Simulation summary

Calculations on the (100) surface of Fe4Ni (C2/m) (11.6 Å film) with DFT (PBE) yield a mean distance to the nearest neighbour of 2.424 Å, a distance between the film's outermost nuclei of 10.36 Å and a shortest distance between two atoms of 2.370 Å.
Calculations on a neutral manganese monovacancy in CrMnO4 (Cmmm, orthorhombic) (24-atom supercell) with PW91 yield a density of states within about 0.4 eV of the Fermi level of 0.343 states/eV per atom, a spin polarisation near the Fermi level of -32.83 %, a net spin moment of the cell of 4.383 μB and a largest spin moment on one atom of 2.479 μB.
With DFT (PBEsol), we obtain for the (11-20) surface of CrMnTe2 (R3m) (4.4 Å film) (remark: doubtful: it includes the strain energy of another functional's geometry) a surface energy of 0.3 J/m².
Calculations on a (010) slab of Ga2AlAs3 (Imm2, orthorhombic) (film thickness 12.2 Å) with DFT (PBE) yield an electron affinity of 4.1 eV.
With r²SCAN+rVV10, we obtain for a (101) slab of tetrataenite (NiFe) (film thickness 8.2 Å) a density of states within about 0.2 eV of the Fermi level of 0.732 states/eV per atom, a spin polarisation near the Fermi level of -60.77 % and a largest spin moment on one atom of 3.119 μB.
Calculations on HfSi2N4 (Pm, monoclinic) with DFT (PBEsol) yield a volume of 12 Å³ per atom.
Calculations on an ultrathin sheet of MgFeClBr3 with HSE06 hybrid DFT yield an ionization potential of 7.3 eV.
With r2SCAN meta-GGA, we obtain for a (111) slab of diamond (C) (22.6 Å thick hydrogen-passivated film) an ionization potential of 3.4 eV.
Calculations on a (100) slab of CoPt2Ni3 (C2/m, monoclinic) (film thickness 19.2 Å) with DFT (PBE) yield a mean distance to the nearest neighbour of 2.544 Å, a distance between the film's outermost nuclei of 16.99 Å and a shortest distance between two atoms of 2.507 Å.
Calculations on a (100) slab of tapiolite FeTa2O6 (film thickness 7.2 Å) with DFT (PBEsol) yield a work function of 5.2 eV.
Calculations on a (010) slab of InGa4P3As2 (Cm, monoclinic) (film thickness 5.9 Å) with r2SCAN meta-GGA (remark: doubtful: it includes the strain energy of another functional's geometry) yield a surface energy of 0.8 J/m².
Calculations on a (100) slab of Cu2TlSe2 (I4/mmm, tetragonal) (film thickness 3.8 Å) with DFT (PBEsol) yield a work function of 4.9 eV.
With MACE-MPA-0 (machine-learned potential), we obtain for a (010) slab of ordered Ga0.5Al0.5Sb (Cm, monoclinic) (film thickness 8.2 Å) a surface energy of 0.3 J/m².
Calculations on the (100) surface of Ti3Cr2N5 (C2/m) (8.4 Å film) with DFT (PBEsol) yield a surface energy of 2.6 J/m².
With DFT (PBE), we obtain for the (110) surface of RuRhAgAl (F-43m) (6.6 Å film) a mean distance to the nearest neighbour of 2.581 Å, a distance between the film's outermost nuclei of 5.129 Å and a shortest distance between two atoms of 2.524 Å.
Calculations on MnSb (P63/mmc) with r2SCAN meta-GGA yield a density of states within about 0.4 eV of the Fermi level of 0.405 states/eV per atom, a spin polarisation near the Fermi level of 9.57 % and a largest spin moment on one atom of 3.907 μB. In the lab, MnSb (P63/mmc) shows an ordered moment of 3.3 μB (powder, for Mn, 293 K, form factor extrapolated to H = 0, neutron diffraction).
Calculations on a neutral nickel antisite on the aluminum site (next to 2 Co and 6 Ni) in CoNi2Al3 (P-3m1, trigonal) (pure-element reservoirs, 36-atom supercell) with r2SCAN meta-GGA (remark: doubtful: it includes the strain energy of another functional's geometry) yield a defect formation energy of 0.3 eV.
With DFT (PBEsol), we obtain for a (101) slab of Zr4AuP (P4/mcc, tetragonal) (film thickness 4.1 Å) a mean distance to the nearest neighbour of 2.654 Å, a distance between the film's outermost nuclei of 2.513 Å and a shortest distance between two atoms of 2.585 Å.
With DFT-LDA, we obtain for a (110) slab of L10 NiPt (P4/mmm, tetragonal) (film thickness 11.5 Å) a density of states within about 0.2 eV of the Fermi level of 1.685 states/eV per atom, a spin polarisation near the Fermi level of -55.07 % and a largest spin moment on one atom of 0.787 μB.
With DFT (PBEsol), we obtain for the (11-20) surface of Ga3PAsSb (P3m1) (8.1 Å film) a surface energy of 0.6 J/m².
With PBE+D3(BJ), we obtain for In5GaSe6 (Cm, monoclinic) an energy of formation of -0.5 eV per atom.
Calculations on a (100) slab of ordered Hf0.5Zr0.5Si (film thickness ~11 Å, plane indexed on the ordered lattice, Ta replacing the outermost Zr atoms) with rSCAN yield a density of states within about 0.2 eV of the Fermi level of 0.403 states/eV per atom.
With DFT (PBEsol), we obtain for NiCu (Pm-3m, cubic) a lattice constant a of 2.789 Å, a density of 9.361 g/cm³, a mean distance to the nearest neighbour of 2.415 Å and a shortest distance between two atoms of 2.415 Å.
Calculations on CdGa2GeN4 (I-4, tetragonal) with DFT (PBEsol) yield a lattice constant a of 4.591 Å and a lattice constant c of 9.240 Å.